chalcopyrite ZnGeSb2 by r2SCAN+rVV10 -> principal component of the electric field gradient at the antimony nucleus -28.38 10²¹ V/m², asymmetry parameter of the electric field gradient at the antimony site 0.68, highest nuclear quadrupole resonance frequency of ¹²¹Sb 103.86 MHz